r2SCAN meta-GGA predicts that SrHfF₆ [Fm-3m, cubic] has a density of 3.66 g/cm³ and a cohesive energy of 5.81 eV/atom.
r2SCAN+rVV10 gives Hg₃MoO₆ [P-1, triclinic] a bulk modulus of 49 GPa.
r2SCAN+rVV10 predicts that LiHfPtTl [F-43m, cubic] has a formation energy of -0.59 eV/atom.
r2SCAN+D4 gives SbBrF2 [I-4] a calculated band gap of 3.88 eV.
DFT (PBE) predicts that NaMnFeH₇ [Imm2, orthorhombic] has a largest atomic moment of 3.37 μB, a magnetisation of 0.74 T, a size of the spin polarisation at Fermi level of 100 % and a lead of parallel spins over the best other order of 0.0 meV per magnetic atom.
r2SCAN meta-GGA predicts that PON [I-4m2, tetragonal] has a density of 2.50 g/cm³, an energy above competing phases of 24 meV/atom and a cohesive energy of 4.93 eV/atom.
r2SCAN+rVV10 predicts that Si₂CNF [P3m1, trigonal] has a formation energy of -1.33 eV/atom.
r2SCAN+U predicts that MnOs₂O₆ [R3, rhombohedral] has a formation energy of -1.34 eV/atom.
r2SCAN+rVV10 gives Rb₂Ac₃AsS₄ [R-3m, rhombohedral] (remark: the crystal is unstable) an energy to give off solid S of 3.83 eV per S atom.
the learned potential PET-MAD, at its own relaxed structure and not DFT's predicts that Cs₄CuCl₃F₂ [I4/mcm, tetragonal] has a volume, as a learned potential alone relaxes it of 35.76 Å³ per atom, a formation energy, as a learned potential alone relaxes it of -2.026 eV per atom and an energy above rivals, as a learned potential alone relaxes it of 201 meV per atom.
r2SCAN meta-GGA gives Sc₃CuAu₂Al₃ [P-62m, hexagonal] a shear modulus of 52 GPa and a Young's modulus of 135 GPa.
r2SCAN meta-GGA gives Na₂La₄Cd₂O₉ [R-3m, rhombohedral] a calculated least direct gap of 1.98 eV.
PBEsol+DMFT at 600 K with a fixed double counting gives Co₃Ni₂Rh [P-62m, hexagonal] (double counting: fixed, kelvin: 600) a magnetic ions' share of the states at the poorer edge of the gap by DMFT, taken as 0 if there is no gap or a wide band sets it of 0.0 %.
r2SCAN+rVV10 gives K2MgF4 [I4/mmm] a volume of 14.4 Å³/atom.
r2SCAN+rVV10 predicts that Rb₂CuRhI₆ [Fm-3m, cubic] has a density of 5.40 g/cm³, an energy above competing phases of 97 meV/atom and a cohesive energy of 2.80 eV/atom.
r2SCAN+rVV10 predicts that rhombohedral Pb₃(PO₄)₂ has a density of 7.78 g/cm³, an energy above competing phases of 5 meV/atom and a cohesive energy of 5.12 eV/atom. Experimentally, Pb3(PO4)2 (C2/c) has a density of 7.45 g/cm³.